Simulation summary

[PBEsol on rescaled r2SCAN geometries] Mo (space group Im-3m), cleavage through a sheet of interstitial C in the (100) plane, 2.52 C per nm² or 1 per 4 primitive cells of the plane, neutral cell, cut between atomic planes 1.58 Å apart (remark: not checked against measurements; may be of another magnetic state): W_sep(with C) − W_sep(pure) per C atom for rigid cleavage = -1.65 eV, ideal cleavage strength (rigid separation, estimated at the opening where the r2SCAN stress peaks) = 40.3 GPa, relative change in cohesive strength vs. the pure crystal (estimated at the r2SCAN peak-stress separation) = -4.5 %
[RPBE on rescaled r2SCAN geometries] Rh (space group Fm-3m), brittle cleavage on a (111) plane containing an interstitial carbon layer, C coverage 4.0 atoms nm⁻² or 1 per 4 primitive 1×1 cells, no net cell charge, cleavage through a 2.19 Å interlayer gap (remark: not checked against measurements; may be of another magnetic state): W_sep(with C) − W_sep(pure) per C atom for rigid cleavage = -0.23 eV, ideal cleavage strength (rigid separation, estimated at the opening where the r2SCAN stress peaks) = 31.2 GPa, relative change in cohesive strength vs. the pure crystal (estimated at the r2SCAN peak-stress separation) = 4.6 %